First-principles data

Crystal	Space group	Case	Method	Remark	Average electron effective mass [m_e]	observed
GeZr₂TiO₈	C2/m, monoclinic	on the lattice of HfZr2TiO8	GGA-PBEsol	-	0.71	-
ordered K₀.₅Na₀.₅MgAs	P4mm, tetragonal	-	GGA-PBEsol	-	0.13	-
HfGeO₄ (hafnium germanate)	P-4m2, tetragonal	-	PBE+U	-	0.24	-
ordered HfGe₀.₅Si₀.₅O₄	I-4, tetragonal	-	GGA-PBE	-	1.24	-
Al₃P₂As	P3m1, trigonal	-	GGA-PBEsol	-	0.32	-
CdZn4S5	R3m	+2% uniaxial strain along [0001], other dimensions held	DFT-LDA	-	0.15	-
ordered Hf₀.₂₅Zr₀.₇₅S₂	P-4m2, tetragonal	-	r²SCAN+D3(BJ)	-	0.23	-
ZrSiC2	P3m1	P3m1 order with 38% unlike pairs	rSCAN	-	0.95	-
KYTi₂O₆	Amm2, orthorhombic	-	DFT-LDA	-	1.16	-
10H-SiC	P3m1	at 10 GPa	GLLB-SC	-	0.47	SiC (α, P63mc) at ambient pressure: electron mass = 0.6 m_e (averaged effective mass)
InS (indium monosulfide)	-	2D sheet, +1.5% uniaxial strain in its plane, at right angles to a shortest lattice vector	GGA-PBE	-	0.24	-
Sr2MnO4	I4/mmm	-0.8% biaxial strain in the (001) plane	GGA-PBE	doubtful	0.38	-